lithium indium telluride (P4/mmm), neutral missing Te atom (next to 4 In and 2 Li), 32-site supercell by PBEsol => average outward displacement of the defect's nearest neighbors 0.107 Å, maximum host-atom displacement Δr_max 0.136 Å
W3MoSe8 (P-6m2), neutral Se vacancy (site 1 of 4), 36-atom cell by PBE+D3(BJ) => average outward displacement of the defect's nearest neighbors -0.078 Å, maximum host-atom displacement Δr_max 0.088 Å
Co3 F8 Li4 O1 (Cm), neutral missing Co atom (site 1 of 3), 48-site supercell by PBEsol => average outward displacement of the defect's nearest neighbors 0.144 Å, maximum host-atom displacement Δr_max 0.276 Å
Y2InN3 (I4/mmm), neutral N vacancy (next to 1 In and 5 Y), 30-atom cell by PBEsol => average outward displacement of the defect's nearest neighbors 0.070 Å, maximum host-atom displacement Δr_max 0.141 Å
V-Pt compound VPt3 (Pm-3m), neutral missing vanadium atom, 32-site supercell by PBE => average outward displacement of the defect's nearest neighbors 0.010 Å, maximum host-atom displacement Δr_max 0.010 Å
WMoTe4 (P-6m2), neutral Mo vacancy, 24-atom cell by rVV10 => average outward displacement of the defect's nearest neighbors -0.053 Å, maximum host-atom displacement Δr_max 0.078 Å
Hf5ZrC6 (hafnium zirconium carbide) (C2/m), neutral missing C atom (next to 4 Hf and 2 Zr), 24-site supercell by PBEsol => average outward displacement of the defect's nearest neighbors 0.067 Å, maximum host-atom displacement Δr_max 0.077 Å
Cd2Zn5O7 (cadmium zinc oxide) (R3m), neutral missing Zn atom (site 2 of 5), 42-site supercell by PBE => average outward displacement of the defect's nearest neighbors 0.304 Å, maximum host-atom displacement Δr_max 0.368 Å
Pt1 S3 Se3 Sn2 (Cm), neutral missing Se atom (site 1 of 3), 36-site supercell by r2SCAN+rVV10 => average outward displacement of the defect's nearest neighbors 0.104 Å, maximum host-atom displacement Δr_max 0.371 Å
Ag-Cu-Sn compound Ag5CuSn2 (Pmm2), neutral missing Sn atom (site 1 of 2), 32-site supercell by PBE => average outward displacement of the defect's nearest neighbors -0.046 Å, maximum host-atom displacement Δr_max 0.123 Å
Ni-Cu-Al compound Ni3Cu3Al2 (P-4m2), neutral missing Al atom, 32-site supercell by PBEsol => average outward displacement of the defect's nearest neighbors -0.040 Å, maximum host-atom displacement Δr_max 0.087 Å
ordered PbS0.5Se0.5 (R-3m), neutral missing Se atom, 28-site supercell by PBE => average outward displacement of the defect's nearest neighbors -0.031 Å, maximum host-atom displacement Δr_max 0.115 Å
ordered Hf0.5Ti0.5N (P4/mmm), neutral antisite Ti on the Hf sublattice, 32-site supercell by LDA => average outward displacement of the defect's nearest neighbors -0.028 Å, maximum host-atom displacement Δr_max 0.042 Å
Ge3SiO8 (Immm), neutral Si-on-Ge antisite (site 2 of 2), 36-atom cell by PBE => average outward displacement of the defect's nearest neighbors -0.074 Å, maximum host-atom displacement Δr_max 0.092 Å
Ag10Cu2Sn3Sb (silver copper tin antimonide) (Pm), neutral missing Ag atom (site 6 of 10), 32-site supercell by r²SCAN => average outward displacement of the defect's nearest neighbors -0.040 Å, maximum host-atom displacement Δr_max 0.119 Å
HfGe2 (Cmcm), neutral Hf vacancy, 30-atom cell by PBEsol => average outward displacement of the defect's nearest neighbors -0.106 Å, maximum host-atom displacement Δr_max 0.198 Å
Na6AsPSe8 (P-4), neutral Na vacancy (site 3 of 4), 32-atom cell by PBEsol => average outward displacement of the defect's nearest neighbors -0.013 Å, maximum host-atom displacement Δr_max 0.464 Å
Zr2InC MAX phase (P63/mmc), neutral Zr-on-In antisite, 32-atom cell by r²SCAN => average outward displacement of the defect's nearest neighbors 0.005 Å, maximum host-atom displacement Δr_max 0.051 Å
RuB2-type osmium diboride, neutral missing B atom, 24-site supercell by r²SCAN => average outward displacement of the defect's nearest neighbors -0.072 Å, maximum host-atom displacement Δr_max 0.090 Å
α-Ga4GeO8 (C2/m), neutral Ge-on-Ga antisite (4-fold site), 26-atom cell by PBE => average outward displacement of the defect's nearest neighbors -0.049 Å, maximum host-atom displacement Δr_max 0.069 Å
S1 Sn3 Te2 (P-3m1), neutral missing Sn atom (next to 3 S and 3 Te), 24-site supercell by r²SCAN => average outward displacement of the defect's nearest neighbors 0.157 Å, maximum host-atom displacement Δr_max 0.385 Å
Ag1 C1 Cd2 Cl1 (Pm), neutral missing Cd atom, 30-site supercell by PBE => average outward displacement of the defect's nearest neighbors 0.307 Å, maximum host-atom displacement Δr_max 0.758 Å
Au-Al-Zn compound Au4Al5Zn3 (P-42m), neutral antisite Au on the Zn sublattice (next to 2 Al, 4 Au and 4 Zn), 24-site supercell by PBE => average outward displacement of the defect's nearest neighbors 0.010 Å, maximum host-atom displacement Δr_max 0.081 Å
HfZrSe2Te2 (P2/m), neutral Hf-on-Zr antisite, 24-atom cell by PBE+D3(BJ) => average outward displacement of the defect's nearest neighbors -0.020 Å, maximum host-atom displacement Δr_max 0.024 Å